Computed values

We ran HISS on a strontium-for-barium substitution (site 2 of 2) in Ba3HfSn2O9 [P-3m1, #164] (1 in 9) and found that its calculated largest gap near EF is 5.757 eV and its calculated energy separation between the highest filled and lowest empty states is 5.757 eV.